First-principles data

compound  symmetry  system  method  result
monoclinic TaSbO5  C2/c, #15  -  r2SCAN+rVV10  bulk modulus 229 GPa
spinel Y2CdSe4  -  -  r2SCAN+rVV10  lattice thermal conductivity in its best direction at 300 K by the Boltzmann equation in r2SCAN 3.61 W/(m K); share of the lattice thermal conductivity in r2SCAN with dispersion forces at 300 K that is left in grains of 50 nm 43.3 %
trigonal Sc3GeN2  P-3m1, #164  -  r2SCAN meta-GGA  formation energy -1.70 eV per atom
PbSiO3  P2/c  -  r2SCAN0  net magnetic moment 0.00 μB per atom
orthorhombic Al2GeO5  Cmcm, #63  -  HSE06 hybrid DFT  lattice thermal conductivity in its best direction at 300 K by the Boltzmann equation in HSE06 10.23 W/(m K)
Hg4ZnTe5  R3m  -  r2SCAN+rVV10  density 7.49 g/cm³; energy above competing phases 14 meV/atom; cohesive energy 1.92 eV/atom
PrGaC  Cmcm  -  r2SCAN, with independent particles  film's extinction coefficient k at 193 nm 2.03; film's refractive index n at 193 nm 1.68; thickness for an optical density of 3 at 193 nm 53 nm
Co4GeB  Pnma  -  r2SCAN meta-GGA  formation energy -0.05 eV per atom
CaCdZn2S4  I-42m  -  Boltzmann equation in r2SCAN  share of the lattice thermal conductivity that is tunnelling between modes at 300 K by the Boltzmann equation in r2SCAN 3.77 %; ratio of the best direction's lattice thermal conductivity to the worst's at 300 K by the Boltzmann equation in r2SCAN 1.39; lattice thermal conductivity in r2SCAN at 300 K in the worst direction 3.58 W/(m K); mean width of the phonons, as a share of their frequency, at 300 K by the Boltzmann equation in r2SCAN 1.90 %; mean lattice thermal conductivity at 300 K by the Boltzmann equation in r2SCAN 4.50 W/(m K)
Mn2FeAl3  C2/m  (101) surface  r2SCAN meta-GGA  surface energy 1.80 J/m²
LaIn4  Cmmm  -  r2SCAN meta-GGA  formation energy -0.46 eV per atom
tetragonal Mg2HgCdS4  I-42m, #121  -  Boltzmann equation in r2SCAN  share of the lattice thermal conductivity that is tunnelling between modes in r2SCAN at 300 K 3.34 %; ratio of the best direction's lattice thermal conductivity to the worst's at 300 K by the Boltzmann equation in r2SCAN 2.24; lattice thermal conductivity in its worst direction at 300 K by the Boltzmann equation in r2SCAN 2.16 W/(m K); mean width of the phonons, as a share of their frequency, in r2SCAN at 300 K 2.3 %; mean lattice thermal conductivity at 300 K by the Boltzmann equation in r2SCAN 3.95 W/(m K)